Calculated properties

## first intermediate in the aqueous cleavage of the Si-Si bond of Si(OH)-Si under the dimer of a nine-atom cage cut from Si(100) and capped with H (a cluster model of silicon) by HF2⁻, 3 further explicit waters, etchant at 1 mol/L, associative path; at this point: adduct
ωB97M-V/SMD//B3LYP-D4 results
Wiberg bond index of the Si–Si bond to the leaving group: 0.79
central Si atomic charge (IAO): 0.79 e
IAO atomic charge on the departing Si atom: 0.06 e
Si-F WBO (newly formed bond): 0.33

## germanium (space group Fd-3m), ordered alloy with magnesium at a site fraction x = 1/16 on the germanium sublattice, neutral Ge15Mg cell of symmetry F-43m, in shear on (111) along [11-2], other stresses relaxed
DFT (r2SCAN) results
energy increase ΔE relative to the unsheared crystal at 21% shear strain: 77.8 meV per atom
energy increase ΔE relative to the unsheared crystal at 24.5% shear strain: 102.1 meV per atom
energy increase ΔE relative to the unsheared crystal at 25.8% shear strain: 111.4 meV per atom
energy increase ΔE relative to the unsheared crystal at 28% shear strain: 126.8 meV per atom
energy increase ΔE relative to the unsheared crystal at 31.5% shear strain: 151.1 meV per atom

## amorphous GaZnO_x (Ga/Zn = 1/1), O atom (bonded to 2 Ga and 1 Zn at 1.81 to 2.16 Å), defect-free, quenched sample 1
r²SCAN with semicore states results
remark: such values missed their lab check; a learned potential made the glass
C_Q (e²qQ/h) of ¹⁷O: 4.70 MHz

## rutile-phase TiO2 containing 1 Mg in place of Ti and 1 vacant O site per 8 formula units, lowest arrangement found, (101) film clamped to the lattice of SnO2, space group P1, the ideal rutile cell's axes, single domain at 0 K and fixed strain
r²SCAN+rVV10 with PBEsol's Born charges and ε∞ results
remark: this method missed its lab check; for one orientation of the dopants; the cell is polar, so this may be a frozen ferroelectric's response; undoped rutile TiO2 comes out much too soft
average total (electronic + ionic) dielectric constant: 86.6
out-of-plane static κ: 86.3
static dielectric tensor component ε_aa: 67.3
static permittivity ε_b: 53.3
static dielectric tensor component ε_cc: 139